Computed values

formula & symmetry & case & functional & share of the lattice thermal conductivity that is tunnelling between modes at 300 K by the Boltzmann equation in r2SCAN, with one element's mass changed [%] & share of the heat-carrying phonons' scattering that is by four-phonon collisions at 300 K by the Boltzmann equation in r2SCAN, with one element's mass changed [%] & free path beyond which half of the heat is carried at 300 K by the Boltzmann equation in r2SCAN, with one element's mass changed [nm] & lattice thermal conductivity along a at 300 K by the Boltzmann equation in r2SCAN, with one element's mass changed [W/(m K)] & lattice thermal conductivity along b at 300 K by the Boltzmann equation in r2SCAN, with one element's mass changed [W/(m K)] & lattice thermal conductivity along c at 300 K by the Boltzmann equation in r2SCAN, with one element's mass changed [W/(m K)] \\
\hline
CaTi$_2$O$_5$ & Pmmn, #59 & temperature: 300, mass of: Ca, mass: 207.2 & Boltzmann equation in r2SCAN, with Ca's mass set to 207.2 & 8.10 & 6.6 & 19.2 & 6.23 & 3.53 & 3.64 \\